Compound  Case  Theory  Remark  ²⁵Mg Fermi contact term a_iso [MHz]  Magnesium-25 anisotropic HFCC b defined by A∥ = a_iso + 2b [MHz]
MgO  interstitial O, charge -1, spin 1/2, about D3d symmetry, nucleus: Mg with 6 O at 2.11 to 2.17 Å, 2.63 Å from the atom with the most spin, mean of 2 alike  DD-PBE0 on HSE06 geometries  this charge is never the stable one; the isotropic part lacks core polarization  0.91  -0.21